Within AM05, Au1 Pd1 Sn8 [C222] (remark: doubtful: it includes the strain energy of another functional's geometry) is found to have a ΔE_f of -0.19 eV atom⁻¹.

As4 Cu4 Sn1 [P4̄3m] was studied in DFT-PBE, where its ΔE_f equals 0.16 eV atom⁻¹.

Within DFT-PBE, ordered Zr₀.₅Ti₄.₅Ge₃ [Amm2] is found to have a ΔE_f of -0.71 eV atom⁻¹.

Within DFT-PBE, N6 Nb1 Ti5 [P3̄m1] is found to have a ΔE_f of -1.62 eV atom⁻¹.

Ge1 Pb2 [I4̄m2] was studied in DFT (LDA), where its ΔE_f equals 0.23 eV atom⁻¹.

Cr1 Ge2 O20 Sn7 [C2/m] was studied in PBE+U, where its ΔE_f equals -2.05 eV atom⁻¹.

ordered Sc₀.₅Ga₀.₅N [Pna2₁] was studied in DFT-PBEsol, where its ΔE_f equals -1.17 eV atom⁻¹.

CoPdGe [P3m1] was studied in DFT-PBE, where its ΔE_f equals 0.00 eV atom⁻¹.

Within PET-OMat-S (machine-learned potential), Al1 As3 Ga1 In1 [P3m1] is found to have a ΔE_f of -0.32 eV atom⁻¹.

Within RPBE+D3, ordered Al₀.₅Ga₀.₅As [Pm] (remark: doubtful: it includes the strain energy of another functional's geometry) is found to have a ΔE_f of -0.41 eV atom⁻¹.

Ta12Pt2AgAl [P2/m] was studied in MACE-MPA-0 (machine-learned potential), where its ΔE_f equals -0.20 eV atom⁻¹.

Al2 N1 P1 [P3m1] was studied in DFT (r2SCAN), where its ΔE_f equals -0.81 eV atom⁻¹.

Mo2 Ni1 [Fm3̄m] was studied in DFT-PBE (remark: doubtful: it includes the strain energy of another functional's geometry), where its ΔE_f equals 0.70 eV atom⁻¹.

Within DFT-PBEsol, Si1 W3 [P4₂/nbc] is found to have a ΔE_f of -0.09 eV atom⁻¹.

hafnium germanate [Pc] was studied in DFT-PBEsol, where its ΔE_f equals -2.70 eV atom⁻¹.

Within optB86b-vdW, ordered Ge₀.₇₅Si₀.₂₅ [P2₁/m] (remark: doubtful: it includes the strain energy of another functional's geometry) is found to have a ΔE_f of 0.04 eV atom⁻¹.

Within rev-vdW-DF2, Ge4 S1 Se2 Te1 [Pm] is found to have a ΔE_f of -0.22 eV atom⁻¹.

Within rev-vdW-DF2, iron telluride [Fm3̄m] (remark: not the ground state) is found to have a ΔE_f of 0.35 eV atom⁻¹.

In the lab, PbSe (Fm-3m) shows a formation enthalpy of -0.544 eV/atom (298 K, hot-zone calorimetry). Within DFT (r2SCAN), rock-salt PbSe [Fm-3m] (remark: doubtful: it includes the strain energy of another functional's geometry) is found to have a ΔE_f of -0.67 eV atom⁻¹.

Within MACE-MPA-0 (machine-learned potential), C2 N3 V3 Zr2 [I4mm] is found to have a ΔE_f of -0.92 eV atom⁻¹.

Within PET-OMat-S (machine-learned potential), Cr2 N2 Nb1 W1 [P4/nmm] (P4/nmm chemical order, 50% hetero-pairs) is found to have a ΔE_f of -0.43 eV atom⁻¹.

SrPbRu2O6 [I-42m] was studied in DFT-PBEsol (remark: doubtful: it includes the strain energy of another functional's geometry), where its ΔE_f equals -1.45 eV atom⁻¹.

Within DFT-PBEsol, Mn2Fe5Pt [Amm2] is found to have a ΔE_f of 0.07 eV atom⁻¹.

Cd1 O6 Ta1 V1 [P1̄] (P1̄ chemical order, 33% hetero-pairs) was studied in DFT-PBEsol, where its ΔE_f equals -2.34 eV atom⁻¹.

Within DFT (LDA), Al1 I1 Li1 P1 [R3m] is found to have a ΔE_f of -0.25 eV atom⁻¹.

Hg1 In2 Mg2 Pb1 [Pm] was studied in DFT-PBE (remark: doubtful: it includes the strain energy of another functional's geometry), where its ΔE_f equals -0.05 eV atom⁻¹.

Within DFT-PBEsol, Cu2 Hg1 Se4 Si1 [I4̄] is found to have a ΔE_f of -0.25 eV atom⁻¹.

Within PET-OMat-S+D3(BJ) (machine-learned potential), Br4 Ca1 Cd1 [C2/m] is found to have a ΔE_f of -1.72 eV atom⁻¹.

Within MACE-MPA-0 (machine-learned potential), Zn3Au3GaSb [R3m] is found to have a ΔE_f of -0.06 eV atom⁻¹.

Within MACE-MPA-0 (machine-learned potential), CdZn3O4 [Pm] is found to have a ΔE_f of -1.44 eV atom⁻¹.

Mn1 O5 Pr2 Sr1 [I4/mcm] was studied in PBE+U, where its ΔE_f equals -3.12 eV atom⁻¹.

Ga8 S2 Se3 Te3 [P3m1] was studied in PBE+D3(BJ), where its ΔE_f equals -0.46 eV atom⁻¹.